Calculated properties

At the PET-OMat-S (machine-learned potential) level, the Al_Si defect in cubic barium disilicide (1 of 32 replaced) shows a ΔE_sub of 0.0 eV.
According to r2SCAN, Cu substituting for Ag (next to 8 Ag and 4 Au) in AuAg2 (Fddd) (1 in 16) has a ΔE_sub of 0.3 eV.